Task: estimate the RPBE at r2SCAN's lattice result for a sulfur–beryllium defect pair (SP–BeIn) in zinc-blende InP (charge 0, C3v symmetry, local vibrational mode: the highest of 6, 2-fold degenerate).
Answer: harmonic mode frequency ω (64-site supercell, Brillouin zone sampled at one point) 483 cm⁻¹

Task: estimate the DFT (r2SCAN) result for Be on Ga's site next to S on As's site in zinc-blende GaAs (space group F-43m) (charge 0, C3v symmetry, local vibrational mode: the 2nd highest of 2).
Answer: harmonic vibrational wavenumber 363 cm⁻¹ and harmonic mode frequency ω (64-site supercell, Brillouin zone sampled at one point) 351 cm⁻¹

Task: estimate the rev-vdW-DF2 result for the band of the Si-O stretch of OH bonded to Si (mixed with the bend of OH bonded to Si; motion of the slab's own bonds; the lower in wavenumber of 2 such; 2 modes per cell) at the reacting site after the step Ru(chd)(CO)3 → Ru(chd)(CO)2* + CO (chd = 1,3-cyclohexadiene) on α-cristobalite SiO$_{2}$(101) slab bearing 4.9 single silanols (≡Si-OH) per square nanometer of surface (computational cell 1.6 nm² in area) (remark: such values missed their lab check in r2SCAN+rVV10; the product may have lower forms).
Answer: harmonic vibrational frequency (intensity-weighted average) 898 cm⁻¹

Q: What does r2SCAN+rVV10 give for a gain peak (mostly the antisymmetric deformation of CH3 bonded to C; the higher in wavenumber of 2 such) in the infrared difference spectrum (after less before, reacting groups only, field normal to the surface, 20 cm-1 line width) of the step O-H* + AlEt3 → O-AlEt2* + C2H6 on hydroxylated monoclinic HfO2(-111), with 2.3 terminal OH and 2.3 bridging OH per nm² (1.3 nm² cell) (remark: such values missed their lab check in r2SCAN+rVV10; the product may have lower forms)?
A: The ω$_{harm}$ is 1497 cm⁻¹.

Q: What does DFT-PBEsol give for the band of the antisymmetric C-H stretch of CH3 bonded to three Ru (2 modes per cell) at the reacting site after the step OMe* → O* + CH3* (earlier: OMe is adsorbed alone) on Ru(0001) with no preadsorbed species (computational cell 1.0 nm² in area) (remark: such values missed their lab check in r2SCAN+rVV10; the product may have lower forms)?
A: The harmonic vibrational frequency (intensity-weighted average) is 2721 cm⁻¹.

Task: estimate the DFT (r2SCAN) result for a zirconium–aluminum defect pair (ZrY–AlY) in bixbyite O$_{3}$Y$_{2}$ (charge +2, C1 symmetry, further mode above the host's phonon bands: the only one, largest on an O with 1 Zr, 2 Y, 1 O and 1 Al as neighbours).
Answer: harmonic vibrational wavenumber 665 cm⁻¹

Q: What does rev-vdW-DF2 give for the band of the twist of CH2 bonded to two C (the lower in wavenumber of 2 such; one mode per cell) at the reacting site after the step Ru(chd)(CO)3 → Ru(chd)(CO)2* + CO (chd = 1,3-cyclohexadiene) on OH-terminated α-Al$_{2}$O$_{3}$(0001) with 15.3 bridging OH nm⁻² (computational cell 1.4 nm² in area) (remark: such values missed their lab check in r2SCAN+rVV10; the product may have lower forms)?
A: The ω$_{harm}$ is 1168 cm⁻¹.

Task: estimate the DFT (r2SCAN) result for an oxygen–carbon defect pair (OAs–CAs) in cubic AlAs (charge 0, Cs symmetry, local vibrational mode: the 12th highest of 12 found about its light atoms, in a phonon gap) (remark: its lab check passed, but had no case like this; further local modes may be missing).
Answer: harmonic vibrational wavenumber 240 cm⁻¹ and harmonic LVM frequency with the defect's ¹⁶O replaced by ¹⁸O 238 cm⁻¹

Q: What does HSE06 at r2SCAN's lattice give for a hydrogen–magnesium defect pair (H$_{i}$–Mg$_{Sc}$) in cubic O$_{3}$Sc$_{2}$ (space group Ia-3, no. 206) (charge 0, C1 symmetry, local vibrational mode: the 3rd highest of 3, a bend or wag of H across its bond to O)?
A: The harmonic vibrational wavenumber is 986 cm⁻¹.

Q: What does r2SCAN+rVV10 give for the band of the rock of CH3 bonded to O (mixed with the O-C stretch of CH3 bonded to O; 2 modes per cell) at the reacting site after the step Si-H* + Hf(MeCp)2Me(OMe) → Si-Hf(MeCp)2(OMe)* + CH4 on dimerized Si(100) slab (2×1 reconstruction, one terminal H per dimer atom) (computational cell 1.2 nm² in area) (remark: the product may have lower forms)?
A: The harmonic vibrational frequency (intensity-weighted average) is 1180 cm⁻¹ and the harmonic frequency with H replaced by D is 912 cm⁻¹.

Q: What does DFT-PBEsol give for the band of the rock of CH3 bonded to Si (the 3rd highest in wavenumber of 3 such; one mode per cell) at the reacting site after the step SiMe3* → SiMe2* + Me* (earlier: SiMe3(NMe2) dissociates at its bond to NMe2) on Ir(111) with no preadsorbed species (computational cell 1.0 nm² in area) (remark: such values missed their lab check in r2SCAN+rVV10; the product may have lower forms)?
A: The ω$_{harm}$ is 667 cm⁻¹.

Task: estimate the r2SCAN+rVV10 result for the band of the antisymmetric Ga-N stretch of N bonded to two C and two Ga (mixed with the skeletal bend at N bonded to two C and two Ga; skeletal bend at Ga bonded to N and three O; one mode per cell) at the reacting site after the step SiMe3(NMe2) → SiMe3* + NMe2* on bare (010)-oriented β-Ga$_{2}$O$_{3}$ surface (computational cell 1.4 nm² in area) (remark: such values missed their lab check in r2SCAN+rVV10; the product may have lower forms).
Answer: ω$_{harm}$ 502 cm⁻¹ and harmonic frequency with H replaced by D 467 cm⁻¹

Q: What does PBEsol at r2SCAN's lattice give for a hydrogen–nitrogen defect pair (H$_{i}$–N$_{O}$) in argutite (GeO$_{2}$) (charge +1, Cs symmetry, local vibrational mode: the 3rd highest of 3, a bend or wag of H across its bond to O)?
A: The harmonic vibrational wavenumber is 934 cm⁻¹.

Task: estimate the DFT-PBEsol result for the band of the Hf-N stretch of N bonded to two C and Hf (mixed with the rock of CH3 bonded to N; 2 modes per cell) at the reacting site after the step N-H* + Hf(NMe2)4 → N-Hf(NMe2)3* + HNMe2 on (10-10) face of AlN whose topmost Al atoms each carry one NH$_{2}$ and whose topmost N atoms each carry one H (computational cell 0.9 nm² in area) (remark: the product may have lower forms).
Answer: harmonic vibrational frequency (intensity-weighted average) 513 cm⁻¹

Q: What does rev-vdW-DF2 give for the band of the skeletal bend at Al bonded to two Cl and two O (mixed with the Al-Cl stretch of Cl bonded to Al and In; Zn-O stretch of O bonded to Al and two Zn; one mode per cell) at the reacting site before the step O-AlCl2* + H2O → O-AlCl(OH)* + HCl (earlier: AlCl3 monomer binds at O-H and loses Cl as HCl) on OH-terminated amorphous InGaZnO$_{4}$ (6.9 OH nm⁻²) (computational cell 1.2 nm² in area) (remark: such values missed their lab check in r2SCAN+rVV10; one small patch, and a learned potential made the glass; less sure, as it couples to atoms that were held)?
A: The ω$_{harm}$ is 429 cm⁻¹.

Q: What does DFT (r2SCAN) give for Si on As's site next to interstitial H in cubic BAs (space group F-43m) (charge 0, Cs symmetry, local vibrational mode: the 6th highest of 9, a bend or wag of H across its bonds to B and Si, in a phonon gap) (remark: its lab check passed, but had no case like this)?
A: The harmonic vibrational wavenumber is 443 cm⁻¹ and the ω$_{harm}$ (defect ²⁸Si → ³⁰Si) is 442 cm⁻¹.